DFT results

Task: estimate the transition-state theory on r²SCAN+rVV10 (no better than guessing on published processes) result for the initial uptake of MoO2Cl2 after the inhibitor butyltrihydroxysilane (100 Pa; a layer with a one-molecule gap in each cell wherever it stays) on TiN(100) (bare) versus OH-terminated a-Al₂O₃ at 7.2 per nm² (precursor at 10 Pa) (remark: this method missed its lab check on sticking probabilities; first steps on ideal surfaces, not a film's selectivity; one patch of a glass that a learned potential made; the limits are for a further step that takes 1 s or no time; the slab has a lower form; this approach missed its lab check on selectivity; uptake on Al2O3 may be too high; uptake on TiN(100) is rough).
Answer: lower limit of log10 of the uptake rate on TiN(100) over that on Al₂O₃ at 400 °C -3.6 and upper estimate of the log10 relative uptake rate, TiN (100) versus Al₂O₃, at 400 °C -1.4